At the r²SCAN+rVV10 level, a surface Hf atom (bonded to 4 F and O, and to 2 N of the adsorbate; 0.4 Å above the adsorbate-free surface's top heavy atom) beside intact adsorbed Ta(NMe2)5 on surface-fluorinated (-111)-oriented monoclinic HfO2 (fluorine areal density 18.3 nm⁻²) (0.76 nm⁻² coverage) (remark: the surface is metastable, as it has a lower form; a bond of the surface opens) shows a shortest Hf–F bond of 1.91 Å, a longest Hf–F bond length of 2.16 Å, an interatomic distance between bonded Hf and O atoms of 2.12 Å, a d_min(Hf_surf–N_ads) of 2.28 Å and a d_max(Hf–N) to the adsorbate of 2.36 Å.